First-principles data

Formula, Symmetry, Theory, Calculated smallest direct gap [eV]
orthorhombic Mg3CdS4, Cmmm, HSE06 hybrid DFT, 2.602